[PET-OMat-S (machine-learned potential)] MoCdF6 [R-3, rhombohedral], +1.6% biaxial strain parallel to (0001) (remark: doubtful: it relaxed to a cell whose proportions differ from the given one's by over 8%): average volume per atom = 17.2 Å3/atom